Calculated properties

* monoclinic KH$_2$At [P2$_1$/m]: r²SCAN+rVV10 shifted to the HSE06 gap static refractive index n(0) 1.70, optical dielectric constant 2.88, n at 589 nm 1.74, Δn(λ → ∞) 0.047, double refraction for 589 nm light 0.051, Abbe number 21
* rhombohedral BaBi$_2$Al$_2$O$_7$ [R32]: r²SCAN shifted to the HSE06 gap static refractive index n(0) 1.86, optical dielectric constant 3.45, n at 589 nm 1.90, Δn(λ → ∞) 0.072, double refraction for 589 nm light 0.082, Abbe number 27
* monoclinic SrAt$_2$·2H$_2$O [C2/c]: r²SCAN shifted to the HSE06 gap + spin-orbit coupling static refractive index n(0) 2.07, optical dielectric constant 4.30, n at 589 nm 2.20, Δn(λ → ∞) 0.033, double refraction for 589 nm light 0.049, direct absorption onset at α = 1 μm⁻¹ 2.58 eV
* rhombohedral ZnMn$_4$F$_{10}$ [R$\bar{3}$m]: r²SCAN+U shifted to the HSE06 gap static refractive index n(0) 1.55, optical dielectric constant 2.41, n at 589 nm 1.56, Δn(λ → ∞) 0.003, double refraction for 589 nm light 0.003, Abbe number 73